Compound  System  Theory  Remark  Result
α-cristobalite SiO2(101) slab with single (Q3) silanols at a coverage of 4.9 nm⁻²  C atom (in a molecule with no bond to the surface; bonded to 2 H, O and C; one of 4 alike) of intact adsorbed Si(OEt)4, at a coverage of 0.61/nm²  HSE06 ΔSCF on r²SCAN+rVV10 geometries  not checked against measurements  core-level C 1s binding-energy shift (relative to C bonded to 2 H, O and C in gaseous Si(OEt)4) 0.45 eV
(-111)-oriented monoclinic HfO2 after surface hydroxylation (2.3 × 10¹⁴ terminal and 2.3 × 10¹⁴ bridging OH groups/cm²)  C atom (in C3H7Cl2Si; bonded to 2 H, C and Si) of the adsorbed product of the step O-H* + Si(nPr)Cl3 → O-Si(nPr)Cl2* + HCl, at a coverage of 0.76/nm²  PBEsol ΔSCF on r²SCAN+rVV10 geometries  not checked against measurements; the product may have lower forms  core-level C 1s binding-energy shift (relative to C bonded to 2 H, C and Si in gaseous Si(nPr)Cl3) -2.11 eV
diamond cubic silicon  antimony–carbon defect pair (Sb_{Si}–C_{i}), charge +1, atom: C with 3 Si at 1.73 to 1.81 Å, part of the defect  HSE06 ΔSCF on r²SCAN geometries  such values missed their lab check; one k-point can split like atoms by about 0.3 eV  C 1s binding energy minus that of carbon substituting for silicon in charge state 0 -2.25 eV